pristine Ru(0001), reaction [CH3S]* + HfCp(NMe2)3 → NMe2* + [CH3S]Hf(C5H5)(NMe2)2 (HfCp(NMe2)3 = (cyclopentadienyl)tris(dimethylamido)hafnium) at a full inhibitor layer of methanethiol (bound by MeSH → CH3S* + ½ H2; 6.3 per nm²), less one molecule per cell,, 1.57 nm² cell, gas at 10 Pa by transition-state theory on r2SCAN+rVV10 (remark: not checked against measurements; an unconfirmed saddle; with estimated vibrations) -> log10 of the prefactor of the reaction from the adsorbed state in s⁻¹ (250 °C) 8.4, log10 of the rate constant of the reaction from the adsorbed state in s⁻¹ (250 °C) -10.9
amorphous SiO₂ with 4.1 OH/nm², reaction [CHO2]* + Ru(EtCp)2 → EtCp* + [CHO2]Ru(EtCp) (Ru(EtCp)2 = bis(ethylcyclopentadienyl)ruthenium) at a full inhibitor layer of HCOOH (bound by HCOOH + OH* → CHO2* + H2O; 4.1 per nm²), less one molecule per cell,, 1.45 nm² cell, gas at 10 Pa by transition-state theory on r2SCAN+rVV10 (remark: not checked against measurements; from a constrained structure, not a true saddle; one patch of a glass that a learned potential made; the constraint may raise the top; the slab has a lower form; with estimated vibrations) -> log10 of the prefactor of the reaction from the adsorbed state in s⁻¹ (250 °C) 11.1, log10 of the rate constant of the reaction from the adsorbed state in s⁻¹ (250 °C) -24.2